formula; symmetry; method; result
calcium aluminum boride (Ca3Al4B12); I4/mmm, #139; r²SCAN; volume per atom 12.8 Å³/atom
K4TeO5; I4, #79; r2SCAN+rVV10; formation energy per atom -1.65 eV/atom
zirconium nitride (Zr2N); P4_2/mnm, #136; r²SCAN; "density 6.74 g/cm3; signed distance to the hull of all other phases (positive above) -34 meV per atom; crystal binding energy relative to isolated atoms 6.77 eV/atom; density of states at the Fermi energy 0.43 per eV per atom"
zirconium aluminum silicide (Zr4AlSi); P4/mcc, #124; r²SCAN; total magnetic moment per atom 0.00 Bohr magnetons per atom